## amorphous In-Ga-Zn oxide (In:Ga:Zn = 1:1:2), O atom (bonded to 2 Ga and 2 Zn; to 1 Ga and 2 Zn without the defect; 3.82 Å from the defect) at an O vacancy (charge +2; the missing O was bonded to 1 Ga and 2 Zn; nearest metals Zn at 2.4 Å, Zn at 2.5 Å, Ga at 3.0 Å, Zn at 3.1 Å and Ga at 3.3 Å)
DFT-r2SCAN results
remark: not checked against measurements; a learned potential made the glass; without the cell's charged background, about 0.2 eV higher per unit of positive charge; with the core hole its sign may differ
initial-state ΔBE(O 1s) vs. the O mean in the defect-free film: 0.21 eV
initial-state ΔBE(O 1s) vs. the same atom without the defect: 0.55 eV